Simulation summary

When the carbon-containing 86° asymmetric GB with boundary planes (8 -9 1 5) and (4 -3 -1 -15) in hcp ruthenium (lowest arrangement found, 1.93 solute atoms per nm²) is calculated with LAK + Landauer transport (remark: the same calculation in r2SCAN missed its lab check on pure metals' clean boundaries), the specific resistance added to the clean boundary's is 0.012 fΩ m², the specific resistance is 0.834 fΩ m², the mean electron reflection probability (incident from the (8 -9 1 5) grain) is 54.9 %, the mean electron reflection probability (incident from the (4 -3 -1 -15) grain) is 60.8 % and the Landauer conductance per area is 0.6934 ×10¹⁵ S/m².
When the gas-phase ion-pair formation e⁻ + WF(NH2) → WF⁺ + NH2⁻ + e⁻ is calculated with B2GP-PLYP-D3(BJ)//ωB97X-D3(BJ) (remark: not checked against measurements; a ground state's spin is unsure), the thermochemical threshold energy at 0 K is 11.90 eV.
When the recoil ejection of GeH2 from the surface of H/Si$_{0.5}$Ge$_{0.5}$(100)-(2×1) (1 H per dimer atom) + HCl (3.3 nm⁻²) (kick along the outward normal to the group GeH2 as a whole, which has 2 Ge-Ge bonds to the surface and whose Ge lies 3.37 Å below the highest atom, 1.22 nm² cell at 0 K, one trajectory after a recoil of 5.147 eV) is calculated with r2SCAN molecular dynamics, the largest displacement in the slab (as the GeH2 comes clear) is 1.16 Å.
When the gas-phase reaction Hf(MeCp)2(CH3)2 + Si(OH)2(OSiH3)2 → Hf(OSi(OH)(OSiH3)2)(MeCp)(CH3)2 + MeCpH (second reactant: a molecular model of a geminal silanol; surface modeled: silica; MeCpH: 1-methylcyclopentadiene) is calculated with PBE0-D3(BJ)//ωB97X-D3(BJ) (remark: not checked against measurements; part of the path wasn't followed, so the barrier may be higher), the activation enthalpy at 298 K (from separated reactants, singlet path) is 40.3 kJ/mol.
When the reaction Zr(NMe2)4 → C8H23N4Zr* + H* (by C-H scission, on the surface's metal atoms; Zr(NMe2)4 = tetrakis(dimethylamido)zirconium) at a full inhibitor layer of acetic acid (bound by AcOH → C2H3O2* + ½ H2; 5.6 per nm²) on clean TiN(100) (1.78 nm² cell) is calculated with optB88-vdW//r2SCAN+rVV10 (remark: not checked against measurements; from a constrained structure, not a true saddle; its electronic state is in doubt), the activation barrier (from the adsorbed state) is 3.02 eV.
We ran r²SCAN on the 13 O atoms (those within 4 Å of the defect) at an O vacancy (charge +2; the missing O was bonded to 1 In, 2 Ga and 1 Zn; nearest metals Ga at 2.3 Å, In at 2.4 Å, Ga at 2.5 Å, Ga at 2.8 Å and Zn at 2.9 Å) in InGaZnO$_4$ in the amorphous state (remark: not checked against measurements; a learned potential made the glass; without the cell's charged background, about 0.2 eV higher per unit of positive charge) and found that its mean initial-state O 1s binding-energy shift (relative to the same atoms without the defect) is 0.34 eV.
When F-decorated O vacancy near the interface of amorphous HfO$_2$ on amorphous In$_2$O$_3$ (1.0 Å into the amorphous HfO2 from interface 1) is calculated with HSE (remark: one site in one model; a lower structure may be missing; not checked against measurements), the binding energy (positive if bound) relative to interstitial F 5.1 Å into the amorphous HfO2 (Fermi level at the VBM of amorphous In2O3) is 2.47 eV, the binding energy (positive if bound) relative to interstitial F 5.1 Å into the amorphous HfO2 (Fermi level at mid-gap of amorphous In2O3) is 2.47 eV and the binding energy (positive if bound) relative to interstitial F 5.1 Å into the amorphous HfO2 (Fermi level at the CBM of amorphous In2O3) is 2.47 eV.
We ran r2SCAN+rVV10 on the ligand transfer F* + CCl4 → Cl* + CFCl3, which hands Cl to a top Al atom (originally bonded to 3 O and 3 F) on surface-fluorinated α-Al$_2$O$_3$(0001), 15.3 F nm⁻² (1.37 nm² cell) (remark: this method missed its lab check on barriers; a lower path may exist; a surface atom is also pulled from its site; its electronic state is in doubt) and found that its reverse barrier (from an intermediate) is 0.37 eV.